Computed values

At the r2SCAN meta-GGA level, trigonal HfZr2Fe9 (space group P3m1) shows a mean atomic volume of 14.2 Å3/atom.
According to HSE06 hybrid DFT, orthorhombic SrCu2GeSe4 (space group Ama2) has a calculated lowest direct bandgap of 1.86 eV and a calculated SOC-corrected band gap of 1.71 eV.
At the r2SCAN meta-GGA level, Zr2NbSi2 (space group P4/mbm) shows a ρ of 6.20 g cm⁻³, a decomposition energy (negative if stable) of -12 meV per atom, a cohesive energy Ec of 6.33 eV/atom and a N(EF) of 0.36 per eV per atom.
According to r²SCAN+rVV10, HgBiSb (space group P3m1) has a bulk elastic modulus of 29 GPa.
At the HSE06 hybrid DFT level, Ag2MgSiS4 (space group Pc) shows a calculated lowest direct bandgap of 3.30 eV.
According to r²SCAN+rVV10, tetragonal NiCu2Zn5 (space group I4/mmm) has a magnetic moment per atom of 0.00 μB/atom.
According to HSE06 hybrid DFT, rhombohedral Ba15Zr4Ti12SnO48 (space group R3m) has a calculated SOC-corrected band gap of 3.52 eV, a ρ of 6.03 g cm⁻³ and a decomposition energy (negative if stable) of 16 meV per atom.
At the r2SCAN meta-GGA level, NaCuTe (space group P4/nmm) shows an electronic part of the relative permittivity at the r²SCAN level of 7.50.
According to r²SCAN+rVV10, cubic NaRh2Sb (space group Fm-3m) has a magnetic moment per atom of 0.00 μB/atom.
At the r2SCAN meta-GGA level, a neutral scandium vacancy defect (Vac_Sc) in cubic Sc4Ge3 (space group I-43d) shows a total magnetic moment change ΔM upon vacancy formation of 0.00 μ_B.
According to r²SCAN+rVV10, monoclinic NiIn15Sb8P8 (space group C2) has a maximum local magnetic moment of 0.83 μ_B, a μ_0M_s of 0.00 T, an absolute spin polarisation at the Fermi level of 0.00 % and a FM stabilisation energy against the most favourable competing order of -27 meV per magnetic atom.
At the r²SCAN+rVV10 level, Ca2Ga2S5 (space group P-3m1) shows a magnetic moment per atom of 0.00 μB/atom.